Simulation summary

Crystal & System & Method & Remark & Result \\
\hline
one H2 molecule on free-standing monolayer 1H-MoS2 with two S vacancies, one in each face and as close as they can be & at the maximum of the minimum-energy path through the sheet & r2SCAN+rVV10 & the gas bonds to the opening on its way, and may stay there; the molecule splits and forms again on the way; the molecule can also react with the sheet & mean outward in-plane relaxation of the nearest atoms around the opening, away from the guest 0.04 Å; largest shift in position of a sheet atom 0.21 Å; energy cost of deforming the sheet 0.29 eV; net spin magnetisation 0.00 μ_B \\
the gas-phase reaction Ru(tmm)(CO)2 + Si(OOH)(OSiH3)3 → RuH(OOSi(OSiH3)3)(tmm)(CO)2 & second reactant: a molecular model of a hydroperoxide; surface modeled: silica; tmm: trimethylenemethane & r2SCAN-D4//ωB97X-D3(BJ) & not checked against measurements; the pair has a much lower bound form, so the molecule may stay on the site instead; a species has a lower, rearranged form & ΔH$_{rxn}$ at 298 K -9.8 kJ/mol \\
gas-phase reaction SiF3(OEt) → SiHF3 + MeCHO & - & transition-state theory on CCSD(T)//PBE0-D3(BJ) & not checked against measurements & log10 of the HPL rate constant k∞ in s⁻¹ at 200 °C -22.4; log10 of the HPL rate constant k∞ in s⁻¹ at 300 °C -16.1; log10 of the HPL rate constant k∞ in s⁻¹ at 400 °C -11.7 \\
a single Cu adatom on monolayer 1T-PtSe2 & unreacted with the surface & r2SCAN+rVV10 & this method missed its lab check & −E$_{ads}$, relative to the free atom (positive for stable adsorption) 2.13 eV \\
interstitial H atom near the interface of a SiO$_{2}$ layer on Si(111) & amorphous SiO$_{2}$ layer, 1.2 Å away from interface 2, bonded to 1 oxygen when the charge is +1 and to 1 silicon when it is -1 & HSE06 hybrid DFT & one site in one model & net spin moment, q = +1 0.00 μ_B; shortest interatomic distance from the H atom to a bonded neighbour, O, charge state +1 0.973 Å; IAO charge on the hydrogen atom (q = +1) 0.44 e \\
EtCpH adsorbed on Al/Ir-terminated IrAl(110) & EtCpH: 1-ethylcyclopentadiene & rev-vdW-DF2 & this method missed its lab check & energy of adsorption (negative = exothermic) -2.09 eV; formation energy ΔE$_{f}$ with respect to gaseous CH$_{4}$ and H$_{2}$ 5.02 eV \\
gaseous SiEtF2 & name: ethyldifluorosilicon & ωB97X-D3(BJ) & - & energy of zero-point vibrations 1.950 eV \\
t-Hf$_{0.5}$Zr$_{0.5}$O$_{2}$:Sc (P42/nmc) with 6.25% Sc on the cation sublattice and 1.56% charge-compensating V_O on the O sublattice & in-plane cell vectors of the polar phase's (111) plane scaled by -1% biaxial strain, own orientation of lowest energy, one special quasi-random Hf$_{15}$Zr$_{15}$Sc$_{2}$O$_{63}$ cell & DFT-LDA & not checked against measurements & shortest lattice parameter of the pseudocubic cell 5.000 Å; intermediate axis length of the pseudocubic unit cell 5.004 Å; max(a$_{pc}$, b$_{pc}$, c$_{pc}$) 5.092 Å \\